[RPBE] Zn at the bcc W Σ5 (210)[001] symmetric tilt GB, one solute per 0.90 nm² of boundary area (remark: only its sign in r2SCAN was checked against measurements; the fracture surfaces are metastable): solute-induced change in the work of separation per solute atom in the Rice-Wang model, lowest-energy site on either fracture surface (negative = embrittling) = -1.39 eV
[r2SCAN meta-GGA] SiGe (F-43m) with V on 3.12% of the Ge sites (7.3×10²⁰ cm⁻³), ordered alloy, periodic array of neutral dopants, at the undoped r2SCAN lattice, no spin-orbit coupling (remark: not checked against measurements): number of free holes per dopant atom = 1
[HSE06 hybrid DFT] β-gallium(III) oxide, Zn on the Ga site next to a H interstitial defect, charge +1, spin 1/2, on the Ga site with 4 O at a mean 1.84 Å, about C1 symmetry, nucleus: O with 2 Ga at 1.91 to 2.04 Å and 1 Zn at 2.01 Å, with the most spin: Fermi contact hyperfine coupling a_iso of ¹⁷O = -67.3 MHz, ¹⁷O dipolar hyperfine coupling T (A∥ = a_iso + 2T) = -114 MHz, e²qQ/h for ¹⁷O = -10.1 MHz, EFG asymmetry parameter η = 0.29, net unpaired spin inside the atomic Voronoi polyhedron = 0.737 electrons, s-projected spin magnetization within the atom's PAW sphere = 0.014 electrons
[r2SCAN meta-GGA] amorphous Si3N4 with one added Cr atom, charge state 0, averaged over cells (remark: a learned potential made the glass; the guest binds to a flaw of the glass in some cells): Bader charge of chromium (Cr) at the beginning of the diffusion hop = 1.31 e, net spin moment at the initial site of the migration path = 4 μ_B, nearest-neighbor distance of Cr in the initial state of migration = 1.99 Å, elastic strain energy of the glass network at the start of migration = 4.49 eV
[LAK ΔSCF on r²SCAN geometries] metal-insulator-metal stack (monoclinic HfO2(001), Ti3AlC(001) electrodes), Hf atom (bonded to 1 H at 2.01 Å and 5 O at 2.04 to 2.37 Å; bonded to the added H; 2.9 Å into the monoclinic HfO2(001) from the electrode's outer plane) at H on O's site (1.6 Å into the monoclinic HfO2(001) from the electrode's outer plane) in a stack (remark: atoms' shifts narrowly missed their lab check; one small model of the interface; the stack's own moments are left out; without the defect, a final state screened by an electron from the metal, up to 1 eV under the poorly screened one; a final state screened by an electron from the metal, up to 1 eV under the poorly screened one; the frozen core made Hf's shifts 21% too large in test molecules): Hf 4f core-level shift relative to the same atom in the defect-free structure = -0.64 eV
[r2SCAN meta-GGA] O vacancy near the interface between monoclinic HfO2(001) and amorphous SiO2, HfO2 on top, a-SiO2 side of interface 1, d = 0.6 Å (remark: one site in one model; a metastable level in HSE06; the same calculation in HSE06 missed its lab check): +2/+1 transition energy with respect to the valence-band top of monoclinic HfO2 = 4.06 eV, +1/0 transition energy with respect to the valence-band top of monoclinic HfO2 = 2.63 eV
[HSE06 ΔSCF on r²SCAN+rVV10 geometries] bare monoclinic HfO2(001), surface O atom (bonded to 2 Hf, and to Zn of the adsorbate; level with the adsorbate-free surface's top heavy atom; one of 2 alike) beside intact adsorbed ZnEt2, coverage 0.95 per nm² (remark: its lab check passed, but had no case like this; the surface is metastable, as it has a lower form): O 1s binding energy (referenced to the vacuum level of the adsorbate-free surface, calibrated to one measured line) = 535.33 eV, O 1s core-level shift with respect to the substrate line = -0.71 eV
[rev-vdW-DF2] adlayer of EtCp on Ir(100), supercell area of 1.86 nm²: work function at a coverage of 0.5 per nm² = 5.09 eV, mean Bader partial charge summed over each adsorbate, at 0.5 adsorbates per square nanometer = -0.08 e, work function at a coverage of 1.1 per nm² = 4.61 eV, mean Bader partial charge summed over each adsorbate, at 1.1 adsorbates per square nanometer = -0.16 e, work function at a coverage of 1.6 per nm² = 4.22 eV, mean Bader partial charge summed over each adsorbate, at 1.6 adsorbates per square nanometer = -0.20 e
[r²SCAN ΔSCF on r²SCAN+rVV10 geometries] clean (110) surface of In0.5Ga0.5As, N atom (bonded to 2 C and Si) of intact adsorbed SiMe2(NMe2)2, adsorption density 0.69 nm⁻² (remark: its lab check passed, but had no case like this; the alloy is an ordered stand-in): N 1s binding energy (referenced to the vacuum level of the adsorbate-free surface, calibrated to one measured line) = 403.68 eV
[r²SCAN+rVV10] polar Pca2₁ phase of Hf0.5Zr0.5O2 with 12.5 cat.% Ga and compensating vacancies on 3.12% of O sites, 0% biaxial strain relative to the polar phase's (001) plane, lowest-energy orientation for this phase, one Hf14Zr14Ga4O62 SQS cell: cell volume per cation = 33.32 Å3, mean of the two in-plane normal stresses (positive in tension) = -0.1 GPa
[RPBE on r²SCAN geometries] tetragonal Ta (tantalum metal) (P42/mnm, tetragonal), Rh diffusing interstitially (remark: not checked against measurements): highest saddle-point energy along the Rh diffusion path relative to bulk Rh = 2.90 eV
[HSE06 hybrid DFT] α-gallium(III) nitride, K on the Ga site, charge -1, spin 1/2, about Cs symmetry, nucleus: Ga with 4 N at 1.93 to 1.94 Å, 1.94 Å from the atom with the most spin, mean of 2 alike (remark: the isotropic part lacks core polarization): smallest-magnitude principal value of the ⁶⁹Ga hyperfine tensor = -86.7 MHz, gallium-69 hyperfine parameter along the principal axis of second-strongest coupling = -88.1 MHz, ⁶⁹Ga A-tensor eigenvalue of largest magnitude = -91.8 MHz
[LAK on r²SCAN geometries] amorphous Ga-Zn mixed oxide with a molar Ga-to-Zn ratio of 2:1, Ga atom (with a share of the trapped electrons; neighbours O at 1.87, 1.90 and 1.91 Å; nearest metal Ga at 2.41 Å; 2.29 Å from the defect) at interstitial H (charge -1; as a hydroxyl; nearest metals Ga at 2.3 Å, Zn at 2.5 Å, Ga at 2.7 Å, Zn at 2.8 Å and Ga at 2.9 Å) (remark: such values missed their lab check; a learned potential made the glass; metals trap two of the electrons): ⁷¹Ga quadrupole coupling C_Q (eQV_zz/h) = -26.9 MHz, EFG asymmetry parameter η = 0.33
[r²SCAN with half a core hole] amorphous In-Ga-Zn oxide (In:Ga:Zn = 4:1:1), O atom (neighbours Zn at 1.90 Å (which has 3 O), In at 2.11 Å (5 O), In at 2.14 Å (6 O), In at 2.46 Å (6 O); 2.28 Å from the defect) at an O vacancy (charge +2; the missing O was bonded to 2 In and 1 Zn; nearest metals In at 2.3 Å, Zn at 2.4 Å, In at 2.6 Å, Zn at 2.9 Å and In at 3.1 Å), 1 eV broadening, energy scale calibrated to ZnO's measured peak (remark: not checked against measurements; a learned potential made the glass): σ_peak (O K-edge absorption, 1st of 2 peaks) = 0.95 Mb, peak absorption cross section at the oxygen K edge (2nd peak out of 2) = 1.09 Mb
[LC-ωPBE-D3(BJ)/SMD//B3LYP-D4] aqueous-phase OH⁻ attack cleaving the Ge–N linkage of the GeF3-NHGe(OH)3 cluster representing an oxidized germanium nitride surface, explicit solvation by 3 further H2O, 1 mol dm⁻³ etchant, by an associative mechanism (remark: this method missed its lab check): Gibbs energy change ΔG for forming the prereaction complex from the separated reactants at 25 °C = -0.1 kJ mol⁻¹, ΔG for forming the first intermediate, an adduct, from the separate reactants at 25 °C = -32.3 kJ mol⁻¹, relative free energy at 25 °C of the adduct formed as the second intermediate, with the sum of the isolated reactants set to zero = -99.8 kJ mol⁻¹, G(INT3, adduct) − G(separated reactants) at 25 °C = -71.7 kJ mol⁻¹, Gibbs free energy change at 25 °C from the separated reactants to transition state 4 (in which 2 H transfers occur) = -58.0 kJ mol⁻¹, ΔG for forming the fourth intermediate, an adduct, from the isolated reactants at 25 °C = -119.7 kJ mol⁻¹
[r²SCAN+rVV10] isolated Ni adatom at a close-packed step edge of Ag(100) (remark: this method missed its lab check on metal adatoms; the adatom is metastable, as it's lower once it enters or rearranges the surface; functionals disagree on its spin): step-foot adsorption energy, E_ads = E(slab+atom) − E(slab) − E(atom) = -3.281 eV
[HSE06 hybrid DFT] 4H-SiC (P63mc), Be on Si's site next to Ga on Si's site, 4H polytype, charge 0, spin 1/2, on the hexagonal site of Si and the hexagonal site of Si, about C1 symmetry, nucleus: C with 3 Si at 1.85 to 1.87 Å and 1 Be at 1.89 Å, with the most spin (remark: not fully relaxed; probably depends on the cell's size): ¹³C hyperfine tensor eigenvalue with the smallest absolute value = 0.18 MHz, ¹³C hyperfine tensor eigenvalue with the second-largest absolute value = 0.47 MHz, largest-magnitude principal value of the ¹³C hyperfine tensor = 52.4 MHz, core spin-polarisation contribution to the ¹³C Fermi contact term = -20.0 MHz
[r²SCAN+rVV10] Br2 adsorbed on bare monoclinic ZrO2(-111), coverage 0.75 per nm², intact (remark: at best metastable, as a reacted form is lower in r2SCAN+rVV10): deformation energy of the substrate = 0.14 eV, adsorbate deformation energy = 0.05 eV, adsorbate-slab interaction energy, excluding deformation energies = -1.06 eV, nonlocal dispersion contribution to the adsorption energy = -0.30 eV, ZPE change on adsorption = 0.02 eV, harmonic wavenumber of the highest-frequency adsorbate mode = 276 cm⁻¹
[r²SCAN+rVV10] α-cristobalite SiO2(101) with 4.9 single silanols per nm², reaction O-WCl4* + N2H4 → O-WCl3(NHNH2)* + HCl (co-reactant's ligand exchange; following O-H* + WCl5 → O-WCl4* + HCl; the grafted W is bonded to one O and one OH of the surface), 1.63 nm² cell: ZPE correction to the adsorption energy of the unreacted adsorbed state = 0.09 eV
[ωB97X-D3(BJ)] product complex (PC) for the ligand exchange NbF5(g) + Ga(CH3)3(g) → Nb(CH3)F4(g) + Ga(CH3)2F(g), multiplicity: singlet: r(Ga–F) for the bond made in the reaction = 1.97 Å, Mayer bond order of the Ga–F bond formed in the reaction = 0.40
[RPBE//rev-vdW-DF2] reaction MoI4* + H* → MoI3* + HI* on Mo/Si-terminated tetragonal MoSi2(110) (remark: no saddle, and the path may rise further): maximum energy along the proposed reaction path, relative to the separately adsorbed reactants = 1.43 eV
[LC-ωPBE-D3(BJ)/SMD//B3LYP-D4] the aqueous cleavage of the Si-O bond of Si(NH2)(OH)2-OSiH3 (a cluster model of silicon oxynitride) by HO2⁻ (keeping its O-O bond), 3 further explicit waters, etchant at 1 mol/L, associative path (remark: this method missed its lab check): activation free energy at 25 °C (largest rise from the reactants or any earlier minimum) = 45.4 kJ mol⁻¹, log10 k (Eyring, per bond, k in s⁻¹, 25 °C, 1 M etchant) = 4.8
[rev-vdW-DF2] C(O)CHCHCHCHCH ring adsorbed on Rh(100) (remark: this method missed its lab check): formation energy E_f with respect to gaseous H2O, CH4 and H2 = 4.47 eV
[HSE06 on r²SCAN geometries] Si0.5Ge0.5(100)-(2×1), with one H on each dimer atom, then modified (added O: 19.6 per nm²), recoil ejection of H from the surface, kick along the outward normal to the H atom, which has 1 H-O bond to the surface and lies 0.63 Å below the highest atom, 1.22 nm² cell at 0 K (remark: not checked against measurements): unrelaxed removal energy of neutral H (all atoms fixed) = 5.39 eV
[a mean-field microkinetic model on rev-vdW-DF2 (worse than guessing on published processes)] thermal ALD of TiSi on Si-terminated TiSi(210) (axes b < c < a) from Ti(N(CH3)2)4, then SiH3N(CH3)2, doses: 10 Pa for 2 s then 100 Pa for 10 s, with 5 s purges (remark: this model missed its lab check; growth from the precursor alone may be false; the model has no sink for the precursor's carbon, so any that stays limits growth; saturation is unsure, as dense layers rebuild the surface; no growth of TiSi, with solid C favoured; that may be false, as this functional puts deposition too far uphill): net Si growth per cycle at 100 °C = 0.00 atoms/nm², net Ti growth per cycle at 100 °C = 0.00 atoms/nm², net Si growth per cycle at 400 °C = 0.00 atoms/nm², net Ti growth per cycle at 400 °C = 0.00 atoms/nm²
[HSE06 hybrid DFT] gallium vacancy in the vicinity of the interface between a pseudomorphic Al0.25Ga0.75N layer and GaN(0001), interface 2: N-polar GaN(000-1) against Al0.25Ga0.75N, site 4.2 Å into GaN with 4 N neighbours (remark: one site in one model): net spin moment, q = -2 = 1 μ_B, R_min(N-N) across the vacancy (charge -2) = 3.47 Å, largest atomic Hirshfeld spin population, on N, charge state -2 = 0.74 μ_B
[RPBE] Sb at the Mo(110)/Ru(0001) coincidence interface, 1.05 nm² of interface per solute atom, supercell with 15:16 surface cells, rotation angle 24.7°, in-plane strains in Ru of 3% and 0.9% (remark: not checked against measurements; an idealized interface, with no sites tried inside the Ru): E_seg at the most favorable segregation site, relative to a substitutional site in bulk Mo (negative if bound) = -0.56 eV
[HSE06 hybrid DFT] a Si vacancy near the interface of Al2O3 on 4H-SiC(0001), 0.8 Å into the 4H-SiC from interface 1, the Si face, (0001), of 4H-SiC against Al2O3, at a site bonded to 3 C + 1 O (remark: one site in one model; the defect moves or rebonds away from this site; this method missed its lab check): isotropic HFCC (29Si) of the atom with the largest spin population, charge state +1 = -646.5 MHz
[HSE06 hybrid DFT] rutile germania (P42/mnm, tetragonal), F on the O site next to an O vacancy, charge 0, spin 1/2, about C2v symmetry, nucleus: O with 3 Ge at 1.87 to 1.92 Å, 3.48 Å from the atom with the most spin, mean of 4 alike: Fermi contact hyperfine coupling a_iso of ¹⁷O = -2.46 MHz, ¹⁷O dipolar hyperfine coupling T (A∥ = a_iso + 2T) = -0.22 MHz, e²qQ/h for ¹⁷O = 7.97 MHz, EFG asymmetry parameter η = 0.06, net unpaired spin inside the atomic Voronoi polyhedron = 0.001 electrons
[DD-PBE0 on HSE06 geometries] cubic Y2O3 (Ia-3), Ca on Y's site next to N on O's site, charge +1, spin 1/2, on the Y site with 6 O at a mean 2.28 Å, about C1 symmetry, nucleus: Ca with 5 O at 2.27 to 2.33 Å and 1 N at 2.36 Å, part of the defect, 2.36 Å from the atom with the most spin: quadrupole coupling constant e²qQ/h of ⁴³Ca = -2.39 MHz, net unpaired spin inside the atomic Voronoi polyhedron = 0.016 electrons
[r²SCAN+rVV10 on r²SCAN geometries] one excess Fe atom in hydrogenated a-SiN at 20 at.% H, q = 0, ensemble mean over amorphous models, lowest-energy site in each (remark: not checked against measurements; the glass is a bond-switching model; the glass settled further in some cells; the guest binds to a flaw of the glass in some cells): solution energy relative to bulk Fe = 1.33 eV, solution energy (atomic Fe reference) = -3.56 eV
[PBE0-D3(BJ)//ωB97X-D3(BJ)] gas-phase dissociative electron attachment e⁻ + MgCp(iPr) → MgCp⁻ + iPr (remark: not checked against measurements): thermodynamic threshold (T = 0 K) = 1.12 eV